{"formula": "low-density amorphous InGaZnO4 (5.24 g/cm³)", "case": "O atom (bonded to 3 In and 1 Zn at 2.05 to 2.33 Å), defect-free, quenched sample 6", "xc": "r2SCAN with semicore states", "remark": "such values missed their lab check; a learned potential made the glass; the sign means little, as η is near 1", "¹⁷O quadrupolar coupling constant C_Q [MHz]": 2.49}
{"formula": "gaseous InMeEt⁻", "case": "anion of: ethyl(methyl)indium", "xc": "ωB97M-V//ωB97X-D3(BJ)", "lowest-energy spin multiplicity": 1}
{"formula": "amorphous In-Ga-Zn oxide (In:Ga:Zn = 3:1:1)", "case": "O atom (bonded to 2 In, 1 Ga and 1 Zn; 3.00 Å from the defect) at an O vacancy holding two H (charge +2; as one H on metal and a hydroxyl; the missing O was bonded to 3 In and 1 Ga; nearest metals Ga at 1.7 Å, In at 2.3 Å, In at 2.6 Å, In at 2.9 Å and In at 3.3 Å)", "xc": "r²SCAN", "remark": "not checked against measurements; a learned potential made the glass; without the cell's charged background, about 0.2 eV higher per unit of positive charge; with the core hole its sign may differ", "O 1s BE shift (initial state only) vs. mean O BE of the defect-free film [eV]": 0.69, "initial-state O 1s core-level binding energy shift relative to the same atom in the defect-free structure [eV]": 0.06}
{"formula": "(111)-oriented bixbyite In2O3 with a clean surface", "case": "top In atom (originally bonded to 5 O) carrying 1 Me2amd (the surface has 1 H on its O atoms; Me2amd = N,N'-dimethylacetamidinate), 1.78 nm² cell", "xc": "r2SCAN+rVV10", "Bader charge q of the indium atom [e]": 1.95, "total Bader charge of the ligands [e]": -0.58, "outward displacement of the In atom [Å]": 0.14, "d_min(In–surface) [Å]": 2.15, "Nb(In–surface), remaining": 5}
{"formula": "β-Ga2O3", "sg": "C2/m", "case": "vacancy on O's site, threefold (two tetrahedral Ga neighbors) O site, neutral, 1e20 defects/cm³, averaged over directions", "xc": "PBEsol (partly with r2SCAN force constants) + T-matrix and Boltzmann transport", "remark": "the same calculation in r2SCAN missed its lab check; a lower structure may have been missed; this charge state may not be the stable one", "phononic thermal conductivity kph at 200 K [W/m·K]": 23.9, "phononic thermal conductivity kph at 400 K [W/m·K]": 11.2, "phononic thermal conductivity kph at 600 K [W/m·K]": 7.43}
{"formula": "gas-phase dissociation Cu(PMe3)⁺ → Cu⁺ + PMe3", "xc": "ωB97M-V//ωB97X-D3(BJ)", "remark": "not checked against measurements", "dissociation energy at 0 K [eV]": 3.46}
{"formula": "reaction Ru(Me-amd)2* → Ru(Me-amd)* + Me-amd* on Ru(10-11)", "case": "Me-amd: N,N'-dimethylacetamidinate", "xc": "r2SCAN+rVV10//rev-vdW-DF2", "remark": "the same calculation in rev-vdW-DF2 missed its lab check; a much lower path may exist; DFT didn't follow the whole path", "activation energy (Ea) relative to the adsorbed reactant state [eV]": 1.69}
{"formula": "gaseous BCl(AsH3)", "case": "name: (arsine)chloroboron", "xc": "ωB97M-V//ωB97X-D3(BJ)", "remark": "not checked against measurements", "VDE (rearranged anion) [eV]": 0.86}
{"formula": "TiAl3", "sg": "I4/mmm", "case": "slip by [1-10] on (112), between atomic planes 2.29 Å apart", "xc": "r²SCAN", "remark": "not checked against measurements", "unstable stacking fault energy γ_usf with relaxation only normal to the slip plane [mJ/m²]": 937, "fractional slip displacement at the energy maximum, relaxed only along the plane normal": 0.25, "peak restoring shear stress from the GSFE curve, normal-only relaxation [GPa]": 10.70}
{"formula": "Ir", "sg": "Fm-3m", "case": "Bi on Ir's site", "xc": "PBEsol + defect scattering theory", "residual resistivity per atomic percent in the dilute limit [μΩ cm per at.%]": 4.58}
{"formula": "NH adsorbed on hydroxylated α-Al2O3(0001), with 15.3 bridging OH per nm²", "case": "coverage 0.73 per nm², reacted: NH2 (with H from the surface, on O)", "xc": "RPBE-D3//r2SCAN+rVV10", "remark": "not checked against measurements; other products may be lower", "reactive adsorption energy from the gas (negative if exothermic) [eV]": -2.09}
{"formula": "Br-doped 2H-WS2 (P63/mmc) with 2.08% of S sites substituted (7.7×10²⁰ cm⁻³)", "case": "bulk layered crystal, periodic array of neutral dopants, at the undoped r2SCAN+rVV10 lattice, no spin-orbit coupling", "xc": "LAK on r2SCAN+rVV10 geometries", "remark": "not checked against measurements; its carriers are neither clearly free nor bound", "energy of the conduction valley at 0.25 of the way from K to H relative to the band edge (undoped host) [eV]": 0.163, "change on doping in the energy of the conduction valley at 0.25 of the way from K to H relative to the band edge [eV]": 0.102}
{"formula": "bare molybdenum(110)", "case": "reaction MoCl5 → MoCl5* (between the inhibitors) at a full inhibitor layer of butylamine (bound by BuNH2 → C4H10N* + ½ H2; 5.9 per nm²), less one molecule per cell,, 1.54 nm² cell, gas at 10 Pa", "xc": "transition-state theory on rev-vdW-DF2//r2SCAN+rVV10", "remark": "not checked against measurements; from a constrained structure, not a true saddle; the adsorbed precursor is ionized, so this holds only at about one per cell; the top may be a constrained point on the way into the layer; with estimated vibrations", "log10(net TOF / s⁻¹) at 250 °C, without competing reactions": 3.9, "log10(net TOF / s⁻¹) at 400 °C, without competing reactions": 3.7, "log10(net TOF / s⁻¹) at 550 °C, without competing reactions": 3.1}
{"formula": "gas-phase dissociative electron attachment e⁻ + GeMe3(NEt2) → GeMe2(NEt2) + CH3⁻", "xc": "r2SCAN-D4//ωB97X-D3(BJ)", "remark": "not checked against measurements", "thermochemical threshold at 0 K [eV]": 3.08}
{"formula": "wurtzite AlN with Li replacing Al at the 180° domain wall on (10-10)", "case": "the zigzag inversion boundary IDB*, charge -2, one defect per 93 Å² of wall", "xc": "r2SCAN+rVV10", "remark": "not checked against measurements; uncorrected for its images' field, which can attract the wall", "binding energy of the defect to the domain wall, positive for attraction [eV]": 0.256, "magnitude of ΔE between the domains on either side of the wall [eV]": 0.000}
{"formula": "In-Ga-Zn oxide (amorphous, 1:3:2 metal atomic ratio)", "case": "O atom (bonded to 1 In and 2 Ga; 1.85 Å from the defect) at interstitial H (charge -1; as a hydroxyl; nearest metals Zn at 2.3 Å, Ga at 2.4 Å, Ga at 2.4 Å, In at 2.8 Å and In at 3.2 Å)", "xc": "r²SCAN", "remark": "such values missed their lab check; a learned potential made the glass; metals trap two of the electrons, and in HSE06 such forms are almost never as stable as charge +1; includes a lasting rearrangement of the glass", "¹⁷O quadrupolar coupling constant C_Q [MHz]": 4.25, "electric field gradient asymmetry parameter": 0.40}